Computed values

Sn2Pb7Si [Cm]
functional: DFT (PBEsol)
mean density of states in a window of roughly ±0.2 eV centred on EF: 0.227 states/eV per atom